BH3* + Cl* → BH2* + HCl* over Rh(111) at an Cl precoverage of 4.0 per nm², 1.01 nm² cell; optB88-vdW//rev-vdW-DF2 (remark: the same calculation in rev-vdW-DF2 missed its lab check on clean surfaces' barriers; only an estimate, as no saddle converged; the top lies below the separated reactants or products); transition-state energy relative to the separately adsorbed reactants: 0.91 eV
(0001) face of beta-Si3N4 carrying 6.0 silicon-hydrogen bonds and 6.0 NH groups per square nanometre, aniline adsorbed, 1.50 nm² cell; transition-state theory on r2SCAN+rVV10 (remark: not checked against measurements); Ea(molecular desorption, 250 °C) in the Arrhenius rate law: 0.52 eV; log10 of the attempt frequency for molecular desorption in s⁻¹ at 250 °C: 16.9; log10 of the rate coefficient for molecular desorption in s⁻¹ at 150 °C: 10.7; log10 of the rate coefficient for molecular desorption in s⁻¹ at 250 °C: 11.9; log10 of the rate coefficient for molecular desorption in s⁻¹ at 350 °C: 12.7
α-cristobalite SiO2(101) slab terminated by 4.9 single Si–OH groups per nm² of surface, etch step (*O)3ZrF + H2O(g) → (*O)2ZrF(OH)···*OH (H2O adding across the Zr-O back bond; Zr in place of the reacting Si atom), 1.63 nm² cell; transition-state theory on rev-vdW-DF2//r2SCAN+rVV10 (remark: r2SCAN+rVV10 missed its lab check on barriers); log₁₀ of the barrier-crossing rate (s⁻¹ per free site) from the gas phase at 250 °C and 1 Torr: 4.1; log₁₀ of the barrier-crossing rate (s⁻¹ per free site) from the gas phase at 600 °C and 1 Torr: 3.4; log10 k (k in s⁻¹, reaction from the adsorbed state, 25 °C): 1.5; log10 k (k in s⁻¹, reaction from the adsorbed state, 250 °C): 6.4; log10 k (k in s⁻¹, reaction from the adsorbed state, 600 °C): 9.1
monoclinic HfO2, substitutional Cu impurity at the Hf site, charge -1, spin 1, about C1 symmetry, nucleus: O with 1 Cu at 2.12 Å and 3 Hf at 2.13 to 2.23 Å, 2.12 Å from the atom with the most spin; r2SCAN on HSE06 geometries (remark: the ground state is unsure); e²qQ/h for ¹⁷O: -2.85 MHz; Voronoi spin population of the atom: 0.105 electrons
θ-TaN(0001), with a full layer of NH in the places of the next N, H2 adsorbed, 0.89 nm² cell; r2SCAN+rVV10; change in the surface-normal dipole moment per cell on adsorption, positive if its positive end is on the vacuum side: 0.00 e Å; adsorption-induced change in work function, ΔW: 0.02 eV; zero-point energy (ZPE) contribution to the adsorption energy: 0.05 eV; entropy change on adsorption (harmonic approximation, 250 °C, 1 bar): -71 J/(mol K)
second transition state in the aqueous cleavage of the Si-O bond of Si(CH3)2(CH2OC(O)(C(CH3)(=CH2)))-OCH3 by OH⁻, 3 further explicit waters, etchant at 1 mol/L, associative path; at this point: Si-O breaks; B3LYP-D4/C-PCM; silicon–oxygen separation along the bond to the leaving group: 2.459 Å; abs(ν_imag): 79 1/cm
La,Ga-codoped polar orthorhombic (Pca2_1) ZrO2 with La on 3.12% and Ga on 3.12% of the cation sites and compensating vacancies on 1.56% of the O sites, stress-free, one quasi-random Zr30LaGaO63 cell, uniform polarization reversal with oxygen crossing the cation planes, through Pbcm; HSE06 on r2SCAN+rVV10 geometries; theoretical band gap (at the transition state): 5.00 eV
Mo at the (10-11)[1-210] symmetric tilt grain boundary in hcp Ru, one solute atom per 0.66 nm²; DFT-PBEsol (remark: only its sign in r2SCAN was checked against measurements); effect of solute on work of separation, per solute atom, Rice-Wang (positive = cohesion-enhancing, negative = embrittling), without solute rearrangement to other surface sites: 0.35 eV
free-standing (011) slab of polar orthorhombic (Pca21) ZrO2 with 12 cation layers, polar axis c, with 1 × (OH⁻ added on the positive face and H⁺ added on the negative face) per 38 Å² cell; r2SCAN+rVV10 (remark: not checked against measurements); ECoN in cation layer 7 (numbered from the positive face of the polarization): 6.8; ECoN in cation layer 8 (numbered from the positive face of the polarization): 6.8; ECoN in cation layer 9 (numbered from the positive face of the polarization): 6.7; ECoN in cation layer 10 (numbered from the positive face of the polarization): 6.7; ECoN in cation layer 11 (numbered from the positive face of the polarization): 6.8; ECoN in cation layer 12 (numbered from the positive face of the polarization): 5.3
gaseous MoCl(OH), name: chloro(hydroxo)molybdenum; ωB97M-V without VV10//ωB97X-D3(BJ); μ: 2.66 D
the gas-phase ion-pair formation e⁻ + AlH2Me → AlHMe⁺ + H⁻ + e⁻; ωB97M-V//ωB97X-D3(BJ) (remark: not checked against measurements); thermochemical onset at 0 K: 9.35 eV
Si-doped GaAs (F-43m, 8.1×10²⁰ cm⁻³, 3.7% of Ga sites substituted), periodic array of neutral dopants, at the undoped r2SCAN lattice, no spin-orbit coupling; LAK on r2SCAN geometries (remark: not checked against measurements); energy shift of the top of the valence band on doping, with the cores of the host atoms lined up: -0.058 eV; unfolded spectral weight of the valence band maximum: 98 %; Si contribution to the valence band maximum: 0.4 %; change in CBM energy due to doping, with the host atom cores as reference: -0.185 eV; unfolded spectral weight of the conduction band minimum: 73 %; Si character of the CBM: 8.8 %
an O vacancy with added 2 H near the interface of amorphous Al2O3 on amorphous SiO2, 2.1 Å into the amorphous Al2O3 from interface 1; hybrid DFT (HSE06) (remark: one site in one model; not checked against measurements); binding energy of 2 H relative to free atoms (positive = bound), in charge state +1 before and after: 4.04 eV; binding energy of 2 H relative to free atoms (positive = bound), in charge state 0 before and after: 5.67 eV; binding energy of 2 H relative to free atoms (positive = bound), with the Fermi level at the conduction band minimum of amorphous Al2O3: 5.67 eV
Σ15 (5-12)[11-2] symmetric tilt grain boundary in fluorite CoSi2; LAK + Landauer transport (remark: the same calculation in r2SCAN missed its lab check on pure metals' clean boundaries; a lower structure may exist); specific resistance: 1.93 fΩ m²; average electron reflection coefficient: 60.4 %; G/A (Landauer): 0.3137 ×10¹⁵ S/m²
MoO(CH3)F3 + H → MoOF3 + CH4 reaction with all species adsorbed on Mo(110); rev-vdW-DF2 (remark: this method missed its lab check; only an estimate, as no saddle converged); transition-state energy relative to the separately adsorbed reactants: 1.24 eV
third transition state in the aqueous cleavage of the Si-O bond of Si(NH2)3-OSiH3 (a cluster model of silicon oxynitride) by acid hydrolysis with H3O⁺, 3 further explicit waters, etchant at 1 mol/L, associative path; at this point: Si-O forms and 2 H transfers; ωB97M-V/SMD//B3LYP-D4; WBI(Si–O_leaving): 0.61; intrinsic atomic orbital partial charge on the central silicon atom: 1.76 e; IAO partial charge of the leaving oxygen atom: -1.03 e; WBI of the forming Si–O bond: 0.37